Simulation summary

monoclinic HfO2 (P21/c), Sn substituting for Hf complexed with Lu substituting for Hf, charge 0, spin 1/2, about C1 symmetry, nucleus: O with 3 Hf at 2.05 to 2.13 Å, 2.76 Å from the atom with the most spin by r2SCAN on HSE06 geometries (remark: the sign means little, as η is near 1) -> nuclear quadrupole coupling constant of ¹⁷O -0.46 MHz